Simulation summary

* Co3Ni3Cd2N2 (cobalt nickel cadmium nitride) (space group Pmmm), uniaxial ε_[100] = +4.5%, ε_⊥ = 0: DFT (PBEsol) nearest-neighbor distance averaged over all atoms 2.072 angstrom, minimum first-shell distance around N 1.895 angstrom, largest N–ligand distance in the first coordination shell 1.949 angstrom
* PtSSe, isolated sheet: DFT (PBE) average in-plane Young's modulus of the sheet 74.02 N/m